First-principles data

Crystal  Symmetry  Case  Functional  Result
Ga4BAs5  #119  under uniaxial strain of +1% in the [100] direction  r²SCAN+D4  strain energy per atom 0.884 meV per atom; tension-positive uniaxial stress 1.367 GPa
KN3  #166  -  r2SCAN  CBM effective mass 1.05 m₀
NaBrCl2  #194  -  PET-MAD-S 1.6 (machine-learned potential)  formation enthalpy -1.12 eV per atom
AgInSeTe  #9  -  MACE-MPA-0+D3(BJ) (machine-learned potential)  Debye temperature ΘD from the average sound velocity 148.0 K